With ωB97M(2) with measured sublimation enthalpies, we obtain for the reaction MoH2(EtCp)2(g) + 4 CH3CH2OH(g) → Mo(s) + 4 CH3CHO(g) + 7 C2H4(g) (remark: the same calculation in ωB97M-V missed its lab check) a change in enthalpy on reaction, ΔH, at 298 K of 5.62 eV.
With ωB97M-V with measured sublimation enthalpies, we obtain for the reaction RuCl2(CO)3(g) + H2(g) → Ru(s) + 3 CO(g) + 2 HCl(g) (remark: this method missed its lab check) a change in enthalpy on reaction, ΔH, at 298 K of 0.58 eV.
With CCSD(T) with measured sublimation enthalpies, we obtain for the reaction Ir(C2H4)2Cp(g) + 49/2 H2O2(g) → Ir(s) + 9 CO2(g) + 31 H2O(g) a change in enthalpy on reaction, ΔH, at 298 K of -82.39 eV.
With ωB97M-V with measured sublimation enthalpies, we obtain for the reaction RhCp(CO)2(g) + 10 HCOOH(g) → Rh(s) + 17 CO(g) + 15/2 H2(g) + 5 H2O(g) (remark: this method missed its lab check) a change in enthalpy on reaction, ΔH, at 298 K of 9.20 eV.